According to r2SCAN on HSE06 geometries, Mn on Ga's site next to Sn on Ga's site in wurtzite GaN (space group P63mc) (charge 0, spin 5/2, about C1 symmetry, nucleus: Mn with 4 N at 2.05 to 2.09 Å, part of the defect and with the most spin) (remark: transition-metal guests' couplings missed their lab check; the orbital term is left out, and may be large) has an isotropic ⁵⁵Mn HFC a$_{iso}$ of -72.8 MHz and an A$_{aniso}$(⁵⁵Mn) (A∥ = A$_{iso}$ + 2A_aniso) of -0.67 MHz.
At the B3LYP-D4/C-PCM level, the fifth intermediate in the aqueous cleavage of the Si-N bond of Si(NH2)2(OH)-NH2 (a cluster model of silicon nitride) by F⁻ (3 further explicit waters, etchant at 1 mol/L, associative path; at this point: adduct) shows a length of the Si–N bond to the leaving group of 2.145 Å, a new Si–F bond length of 1.731 Å and an entering group–reaction centre–leaving group bond angle of 173 deg.
According to DFT-r2SCAN, O on P's site at the P core of the perfect 60° dislocation in InP (space group F-43m) (Burgers vector 1/2⟨110⟩, line along ⟨110⟩, glide plane (111), core structure: glide set, with a 5/7 ring and a single period, one defect per 16.7 Å of line) has a distance between O and its closest neighboring atom at the core, charge +1 of 2.12 Å, a q_Löwdin(O) at the dislocation core, defect charge q = +1 of -0.76 e, a distance from the dislocation core center to the most stable site, q = +1 of 1.7 Å and an excess Voronoi volume of its most stable site in the clean dislocation core, for charge state +1 of -9.4 %.
According to r2SCAN+rVV10, the reaction As-As + H2 → As-H + H-As of one molecule with one As-As bond in amorphous phase of As$_2$Se$_3$ (at one 2.51 Å bond picked for a low transition state and as typical, with the attacked As bonded to 1 Se and 2 As, and the leaving As to 2 Se and 1 As at angles of 89° and 107° to the bond) (remark: a learned potential made the glass) has a theoretical E$_{LUMO}$ − E$_{HOMO}$ at Γ for the starting cell without the molecule of 1.53 eV, a theoretical E$_g$ (supercell, Γ, pre-reaction complex) of 1.53 eV, a theoretical E$_{LUMO}$ − E$_{HOMO}$ at Γ for the TS cell of 1.06 eV and a theoretical E$_g$(Γ) of the product cell of 1.51 eV.
According to DFT-HSE06, a Ba substitutional on Hf complexed with a S substitutional on O ($\mathrm{Ba_{Hf}}$–$\mathrm{S_{O}}$) in monoclinic HfO$_2$ (space group P2$_1$/c) (charge -1, spin 1/2, on the O site with 3 Hf at a mean 2.08 Å, about C1 symmetry, nucleus: S with 2 O at 2.31 to 2.54 Å, 3 Hf at 2.45 to 2.71 Å and 1 Ba at 2.97 Å, part of the defect and with the most spin) (remark: this charge is never the stable one; the isotropic part lacks core polarization) has a smallest-magnitude principal component of A(³³S) of -27.1 MHz, a principal component of A(³³S) with the second-largest magnitude of -27.5 MHz and a largest-magnitude principal component of A(³³S) of 154 MHz.
At the r2SCAN on HSE06 geometries level, C on O's site next to Mg on Ga's site in beta-Ga2O3 (space group C2/m) (charge +2, spin 1/2, on the O site with 3 Ga at a mean 1.91 Å and the Ga site with 6 O at a mean 2.00 Å, about C1 symmetry, nucleus: Ga with 3 O at 1.81 to 1.86 Å and 1 C at 2.01 Å, 2.01 Å from the atom with the most spin) shows a C$_Q$(⁶⁹Ga) of -35.2 MHz and a spin-up minus spin-down electron count in the atom's Voronoi cell of 0.013 electrons.
According to ωB97X-D3(BJ), the gas-phase oxidative addition Rh(C2H4)(acac) + H2S → RhH(C2H4)(acac)(SH) (acac: acetylacetonate) has a Hirshfeld charge of Rh in the first reactant of 0.33 e, a length of the reacting S–H bond in the second reactant of 1.34 Å, a MBO(S–H) for the reacting bond in the second reactant of 0.99 and a net atomic charge of S in the second reactant from Hirshfeld analysis of -0.13 e.
According to PBEsol ΔSCF on r2SCAN+rVV10 geometries, an O atom (in ClH2OSi; bonded to H and Si; donating an H bond to O) of the adsorbed product of the step O-SiHCl2* + H2O → O-SiHCl(OH)* + HCl (earlier: SiHCl3 binds at O-H and loses Cl as HCl) on InGaZnO$_4$ (amorphous, 6.9 surface OH per nm²) (at a coverage of 0.86/nm²) (remark: not checked against measurements; one small patch, and a learned potential made the glass; the surface is metastable, as it has a lower form; the product may have lower forms) has an E$_B$(O 1s) − E$_B$(O 1s of O bonded to 2 H in gas-phase H$_2$O) of -3.30 eV.
According to PW6B95-D3(BJ)//ωB97X-D3(BJ), the gas-phase reaction Hf(CH3O)3Cp + Si(OH)3(Si(OH)3) → Hf(Si(OH)3)(CH3O)2Cp + Si(OH)3(OCH3) (second reactant: a molecular model of an oxygen vacancy, which is an Si-Si bond; surface modeled: silica) (remark: not checked against measurements) has an enthalpy change of the reaction at 298 K of 18.0 kJ mol⁻¹.
According to r2SCAN molecular dynamics, one impact of a neutral 5 eV H atom on uncovered amorphous Al$_2$O$_3$ surface (incidence ⊥ surface, O 0.79 Å off the incident axis at depth 0.6 Å, Al 0.88 Å off it at depth 1.2 Å, slab T = 0 K, depth from the top host atom (+ below, − above)) (remark: one trajectory, not a mean; a learned potential made the glass) has a projectile depth at 0.3 fs of -2.06 Å, a projectile depth at 2.3 fs of -1.43 Å, a projectile depth at 4.3 fs of -0.80 Å, a projectile depth at 6.4 fs of -0.19 Å, a projectile depth at 9.1 fs of 0.33 Å and a projectile depth at 10.1 fs of 0.33 Å.
According to optB88-vdW//rev-vdW-DF2, SiH$_2$(CH$_3$)$_2$/W(110) (remark: the same calculation in rev-vdW-DF2 missed its lab check) has an adsorbate binding energy (negative = attractive) of -2.14 eV and a formation energy taking CH$_4$(g), SiH$_4$(g) and H$_2$(g) as reference states of -1.68 eV.
According to optB86b-vdW on r2SCAN geometries, vacancy-mediated Nb diffusion in TiSi (space group Pnma) (replacing titanium, paired with a titanium vacancy, with b < c < a) (remark: the same calculation in r2SCAN missed its lab check) has an E$_a$ for diffusion at constant c$_v$ of 3.65 eV.